Relaxed structures from a DFT study of perovskite KNbO3; (111) film at +2% biaxial strain

They can include metastable forms, forms that only their symmetry keeps from distorting, and reference structures, such as a clean host or a free molecule. Many lattices were held, and may come from another functional. Learned potentials proposed many of the starting structures, and made any amorphous part.

A crystal, started in the perovskite structure (4 K, 4 Nb and 12 O atoms), loosely relaxed in PBEsol while clamped as a (111) film:
20
Lattice="4.0057 3.9746 -0.0604 4.0848 -4.0848 0 0.0791 0.1102 -8.1093" pbc="T T T"
O 2.195 -1.911 -8.107
O 2.156 2.118 -8.137
K 4.165 -3.966 -8.01
K 4.126 0.064 -8.04
O 4.214 -1.999 -6.077
O 2.161 0.04 -6.072
O 6.206 -0.015 -6.102
O 4.174 2.031 -6.107
Nb 6.095 -1.918 -5.96
Nb 2.05 -1.863 -5.93
O 2.155 -1.963 -4.053
O 2.116 2.067 -4.083
K 4.123 -4.002 -3.956
K 4.084 0.028 -3.986
O 6.158 -0.004 -2.06
O 4.138 2.025 -2.05
O 4.177 -2.004 -2.02
O 2.113 0.051 -2.029
Nb 6.023 1.899 -1.937
Nb 1.977 1.954 -1.907

A crystal, started in the perovskite structure (KNbO3), loosely relaxed in PBEsol while clamped as a (111) film:
{"group": "P2_1", "cell": {"a": 4.027, "b": 5.777, "c": 5.684, "beta": 91.85}, "sites": [["K", "2a", 0.4999, 0.0091, 0.7487], ["Nb", "2a", 0.0219, 0.5215, 0.7505], ["O", "2a", 0.0005, 0.2381, 0.4975], ["O", "2a", 0.0019, 0.738, 0.9976], ["O", "2a", 0.4955, 0.4895, 0.7516]]}

A crystal, started in the perovskite structure (KNbO3), relaxed in PBEsol while clamped as a (111) film:
{"group": "Cm", "cell": {"a": 5.669, "b": 5.777, "c": 4.039, "beta": 91.71}, "sites": [["K", "2a", 0.4876, 0.5, 0.0024], ["Nb", "2a", 0.4754, 0, 0.514], ["O", "2a", 0.0058, 0.5, 0.9815], ["O", "4b", 0.2564, 0.247, 0.4842]]}

A crystal, started in the perovskite structure (KNbO3), relaxed in r2SCAN+rVV10 while clamped as a (111) film:
{"group": "Cm", "cell": {"a": 5.675, "b": 5.78, "c": 4.041, "beta": 91.7}, "sites": [["K", "2a", 0.4881, 0.5, 0.0018], ["Nb", "2a", 0.4748, 0, 0.5146], ["O", "2a", 0.0058, 0.5, 0.9812], ["O", "4b", 0.2567, 0.2467, 0.4844]]}

A crystal, started in the perovskite structure (4 K, 4 Nb and 12 O atoms), relaxed in LDA while clamped as a (111) film:
20
Lattice="3.9563 3.9548 -0.0875 4.0434 -4.0434 0 0.0871 0.0886 -7.9992" pbc="T T T"
K 4.079 0.088 -7.983
K 4.122 -3.911 -7.94
O 6.127 -0.022 -6.063
O 4.105 2.003 -6.068
O 4.149 -1.996 -6.024
O 2.127 0.023 -6.019
Nb 2.042 -1.876 -5.904
Nb 6.042 -1.92 -5.947
O 2.127 -1.991 -4.006
K 4.035 0.043 -3.984
O 2.084 2.008 -4.05
K 4.079 -3.956 -3.94
O 6.084 -0.066 -2.063
O 4.061 1.959 -2.069
O 4.105 -2.04 -2.025
O 2.084 -0.022 -2.02
Nb 5.998 -1.964 -1.948
Nb 1.998 -1.92 -1.904
O 2.084 -2.035 -0.006
O 2.04 1.964 -0.05
